CeOs4B4(100) slab in P42/n, terminated by B over B and Os; DFT-r2SCAN; work function Φ 5.17 eV
LiBC in P63/mmc; DFT-r2SCAN; atomic volume 7.6 Å3/atom
Na4CoO4(10-1) slab in P-1, terminated by Na over NaO; r2SCAN+U; surface energy 0.55 J/m²
Sc6GeS5 in C2/m; DFT-r2SCAN; closest Sc–Ge contact distance 2.62 Å; closest Sc–S contact distance 2.63 Å
Li2Pt(IO3)6 in P3, platinum interstitial, in equilibrium with the phases into which the crystal would decompose; r2SCAN with HSE06 band edges (remark: further charges may be stable); formation energy ΔEf with the Fermi level at the center of the bandgap 3.73 eV
Sr3GeO5 in P4/ncc, substitutional europium on the strontium site, site 4c at 0.25 0.25 -0.01; r2SCAN with HSE06 band edges; transition level ε(0/1+) measured from the VBM 2.59 eV; transition level ε(0/1+) measured down from the CBM 2.03 eV
BiTi8O7 in Cmmm, neutral titanium vacancy, site 4h at 0.33 0 0.5, Ti-rich; DFT-r2SCAN; formation energy E_f 0.73 eV
CoPd8 in I4/mmm, (100) surface, ending in 3 Pd over CoPd2; DFT-r2SCAN; surface energy 1.84 J/m²
L12 TaCo3(111) slab in Pm-3m, terminated by TaCo3 over TaCo3; DFT-r2SCAN; surface energy 2.60 J/m²
ScAlTeO6 in P-31c, (10-11) surface, ending in half a plane of ScO2 over Al; DFT-r2SCAN; surface energy 1.62 J/m²
rubidium hexachlorostannate(IV) in Fm-3m, (331)-oriented surface, terminated by 2 Cl (out of RbCl3) over RbCl (out of RbCl3) and Sn, from the bulk band edges; r2SCAN+rVV10; electron affinity χ 4.65 eV
Ag2Ti4O9 in C2/m; DFT-r2SCAN; enthalpy of formation -2.67 eV atom⁻¹
CsAsSe2 in Pbca, selenium vacancy, site 8c at 0.14 0.03 0.42; r2SCAN+rVV10 with HSE06 band edges (remark: further charges may be stable); transition level ε(0/1+) measured from the VBM 0.52 eV; transition level ε(0/1+) measured down from the CBM 1.48 eV
Pd2PbBi in Cm, (11-1) surface, ending in Pb over Pd; DFT-r2SCAN; work function Φ 4.26 eV
zinc blende indium monophosphide, complex formed by substitutional selenium on the phosphorus site and substitutional beryllium on the indium site; DFT-HSE06; complex binding energy ((Be(In)-Se(P))^0 formed from Be(In)^1- + Se(P)^1+, energy released on pairing) 0.43 eV
lanthanum aluminium oxide in Cmcm, aluminum antisite on the lanthanum site, site 8e at 0.33 0 0; r2SCAN with HSE06 band edges; zero-phonon line for electron capture in charge state +1 4.78 eV; relaxation energy for electron capture in charge state +1 1.32 eV; ⟨ħω⟩ (e⁻ capture, initial q = +1) 56 meV; lower limit on the Huang–Rhys factor for electron capture by a center of charge +1 23.6; classical nonradiative multiphonon (NMP) barrier for electron capture in charge state +1 2.26 eV; PL peak position for radiative electron capture by the +1 charge state 3.46 eV